Calculated properties

Crystal & Space group & System & Method & Remark & Formation energy [eV] \\
\hline
AlGa4InAs6 & Pm & neutral vacant In site (Va_In), 48-atom cell, chemical potentials of the pure elements & r2SCAN & - & 3.40 \\
Cr4ZnMnS8 & F-43m & neutral vacant S site (Va_S) (next to 3 Cr and 1 Zn), 28-atom cell, chemical potentials of the pure elements & r2SCAN & - & 3.92 \\
In5CoSc & P4/mmm & neutral vacant In site (Va_In) (11-fold site), 28-atom cell, chemical potentials of the pure elements & HSE06 & doubtful: it includes the strain energy of another functional's geometry & 1.01 \\
AlGa4AsSb4 & Imm2 & neutral vacant Ga site (Va_Ga) (site 1 of 4), 30-atom cell, chemical potentials of the pure elements & PBEsol & - & 2.48 \\